DFT results

Calculations on Fe1 In3 O6 (space group No. 206) with r2SCAN+U yield a maximum atomic magnetic moment μ_max of 4.06 μ_B, a magnetization of 0.00 T and an energetic preference for ferromagnetism over the lowest-lying alternative ordering of -16 meV per magnetic atom.
Calculations on MnSn2 (space group I4/mcm) with r2SCAN yield a maximum atomic magnetic moment μ_max of 3.58 μ_B, a magnetization of 0.00 T, an unsigned degree of spin polarisation at EF of 0.00 % and an energetic preference for ferromagnetism over the lowest-lying alternative ordering of -78 meV per magnetic atom. In the lab, it shows an ordered moment of 2.3 μB (tetragonal, for Mn, neutron diffraction).
Calculations on Cs5 Ni1 O6 (space group No. 2) with r2SCAN+U (remark: the magnetic order is undecided) yield a maximum atomic magnetic moment μ_max of 0.84 μ_B, a magnetization of 0.04 T and an energetic preference for ferromagnetism over the lowest-lying alternative ordering of 0.0 meV per magnetic atom.
Calculations on Au1 Co3 Fe8 (space group No. 123) with r2SCAN (remark: the magnetic order is undecided) yield a maximum atomic magnetic moment μ_max of 3.13 μ_B, a magnetization of 0.00 T, an unsigned degree of spin polarisation at EF of 0.00 % and an energetic preference for ferromagnetism over the lowest-lying alternative ordering of -1 meV per magnetic atom.
Calculations on Ni5 Zn3 (space group No. 65) with r2SCAN yield a maximum atomic magnetic moment μ_max of 0.44 μ_B, a magnetization of 0.14 T, an unsigned degree of spin polarisation at EF of 51 % and an energetic preference for ferromagnetism over the lowest-lying alternative ordering of 40 meV per magnetic atom.
With PBEsol, we obtain for La2 Ni1 S2 Se2 (space group No. 139) (remark: the magnetic order is undecided) a maximum atomic magnetic moment μ_max of 0.32 μ_B, a magnetization of 0.00 T, an unsigned degree of spin polarisation at EF of 0.00 % and an energetic preference for ferromagnetism over the lowest-lying alternative ordering of -2 meV per magnetic atom.
Calculations on Nb3 O6 Sc1 (space group No. 148) with r2SCANh yield a maximum atomic magnetic moment μ_max of 0.14 μ_B and a magnetization of 0.00 T.
With r2SCAN+U, we obtain for Cs1 Ni1 O2 (space group No. 64) a maximum atomic magnetic moment μ_max of 1.78 μ_B, a magnetization of 0.00 T and an energetic preference for ferromagnetism over the lowest-lying alternative ordering of -138.9 meV per magnetic atom.
With r2SCAN, we obtain for Lu2FeCo3 (space group P4332) a maximum atomic magnetic moment μ_max of 2.70 μ_B, a magnetization of 0.74 T, an unsigned degree of spin polarisation at EF of 57 % and an energetic preference for ferromagnetism over the lowest-lying alternative ordering of 93 meV per magnetic atom.
With r2SCAN, we obtain for eta-carbide-type Ti₃Cu₃O a maximum atomic magnetic moment μ_max of 0.26 μ_B, a magnetization of 0.19 T, an unsigned degree of spin polarisation at EF of 13 % and an energetic preference for ferromagnetism over the lowest-lying alternative ordering of 14 meV per magnetic atom.
Calculations on B4 Cr1 Fe1 Ni2 (space group No. 25) with r2SCAN yield a maximum atomic magnetic moment μ_max of 1.96 μ_B, a magnetization of 0.00 T, an unsigned degree of spin polarisation at EF of 0.00 % and an energetic preference for ferromagnetism over the lowest-lying alternative ordering of -43 meV per magnetic atom.
Calculations on Al1 As2 O6 V1 (space group No. 146) with r2SCAN+rVV10 (remark: the magnetic order is undecided) yield a maximum atomic magnetic moment μ_max of 1.49 μ_B, a magnetization of 0.18 T and an energetic preference for ferromagnetism over the lowest-lying alternative ordering of -5 meV per magnetic atom.